Q: What does r2SCAN give for BiSrO3 [P21/c]?
A: The bulk modulus is 122 GPa.

Task: estimate the r2SCAN result for InMg2CuTe4 [I-42m].
Answer: bulk modulus 42 GPa

Q: What does r2SCAN give for ZrY3N4 [Pm-3m]?
A: The bulk modulus is 192 GPa.

Q: What does r2SCAN give for Ce2Ta2C3 [R-3m]?
A: The bulk modulus is 106 GPa.

Q: What does r2SCAN+U give for ThFeO3 [Pnma]?
A: The bulk modulus is 168 GPa.

Q: What does r2SCAN+rVV10 give for CdZn3Ga4Sb4Te4 [Cm]?
A: The bulk modulus is 52 GPa.

Q: What does r2SCAN give for FeReV6 [I4/mmm]?
A: The bulk modulus is 199 GPa.

Q: What does r2SCAN give for NiGe [P213]?
A: The bulk modulus is 149 GPa.

Q: What does r2SCAN give for MgSnO4H2 [C2/m]?
A: The bulk modulus is 96 GPa.

Q: What does r2SCAN give for Pt42Rh3Ru3Er16 [R3m]?
A: The bulk modulus is 194 GPa.

Q: What does r2SCAN give for ZnCoGe [P4/nmm]?
A: The bulk modulus is 133 GPa.

Q: What does r2SCAN give for Pt5La2B2 [P4/mmm]?
A: The bulk modulus is 125 GPa.

Q: What does r2SCAN give for TaSr2O4 [I4/mmm]?
A: The bulk modulus is 145 GPa.

Task: estimate the r2SCAN result for Si29Te [I-4].
Answer: bulk modulus 91 GPa

Q: What does r2SCAN give for Hf2YN3 [P-3m1]?
A: The bulk modulus is 241 GPa.

Q: What does r2SCAN give for Pt2ReTa4 [P21/m]?
A: The bulk modulus is 257 GPa.

Q: What does r2SCAN+U give for VSrSi2O6 [C2/c]?
A: The bulk modulus is 123 GPa.

Q: What does r2SCAN give for LiAlC [P63mc]?
A: The bulk modulus is 127 GPa.

Q: What does r2SCAN+U give for V2Mg3O8 [P4332]?
A: The bulk modulus is 116 GPa.

Q: What does r2SCAN+rVV10 give for InRa2Sb2F [P42/mcm]?
A: The bulk modulus is 36 GPa.

Task: estimate the r2SCAN result for PbAs2O6 [P-31m].
Answer: bulk modulus 130 GPa

Q: What does r2SCAN+rVV10 give for Cd2Ba3As2S2 [R-3m]?
A: The bulk modulus is 50 GPa.

Task: estimate the r2SCAN+rVV10 result for PdMg2GeO6 [R3].
Answer: bulk modulus 183 GPa

Q: What does r2SCAN give for SrSc3Os2Ge [P4/nmm]?
A: The bulk modulus is 86 GPa.

Q: What does r2SCAN+rVV10 give for ZnHg3Te4 [P-43m]?
A: The bulk modulus is 45 GPa.

Q: What does r2SCAN+rVV10 give for BeMgTe2 [Pna21]?
A: The bulk modulus is 48 GPa.

Task: estimate the r2SCAN result for Hf6N7 [P-3m1].
Answer: bulk modulus 250 GPa

Q: What does r2SCAN give for GaN [P42/mnm]?
A: The bulk modulus is 185 GPa.
In the lab, GaN (hexagonal, P63mc) shows a bulk modulus of 188 GPa.

Task: estimate the r2SCAN result for Al3LiSiB2O10 [P21].
Answer: bulk modulus 228 GPa

Q: What does r2SCAN give for WTi3C4 [C2/m]?
A: The bulk modulus is 296 GPa.

Q: What does r2SCAN+rVV10 give for Nb2CSe2 [P3m1]?
A: The bulk modulus is 73 GPa.

Task: estimate the r2SCAN result for RuTiGe [Pnma].
Answer: bulk modulus 179 GPa